Simulation summary

crystal & symmetry & case & functional & remark & formation energy [eV] \\
\hline
Ca2AuGa & Fm-3m & neutral He interstitial, 32-atom cell, from the pure elements & DFT-PBEsol & - & 1.7 \\
NbTi2Si2C5 & P3m1 & neutral Nb interstitial, 30-atom cell, from the pure elements & SevenNet-0 (machine-learned potential) & doubtful: the cells may differ in a second way, such as a distortion that only some of them made, so their differences needn't come from the stated change & -1.8 \\
AuSn2Sb & R-3m & neutral Sb on the Au site (Sb(Au)), relative to the pure elements, supercell of 28 atoms & PET-OMat-S (machine-learned potential) & - & 0.6 \\
BaPt2Ga2 & I4/mmm & neutral vacant Ga site (Va(Ga)), relative to the pure elements, supercell of 25 atoms & DFT-PBEsol & - & 1.7 \\
Pt9AlSn2 & P4/mmm & neutral Pt vacancy (site 3 of 4), 24-atom cell, from the pure elements & rev-vdW-DF2 & doubtful: it includes the strain energy of another functional's geometry & 0.9 \\
SrCuP & P-6m2 & neutral Cu on the P site (Cu(P)), relative to the pure elements, supercell of 24 atoms & r²SCAN+SOC & - & 3.4 \\
NbWIr6 & P-6m2 & neutral Ir vacancy (site 2 of 2), 24-atom cell, from the pure elements & SG4 & doubtful: it includes the strain energy of another functional's geometry & 3.2 \\
Cu6InSi & Pmm2 & neutral vacant Cu site (Va(Cu)) (site 1 of 4), relative to the pure elements, supercell of 32 atoms & MACE-MPA-0 (machine-learned potential) & - & 0.6 \\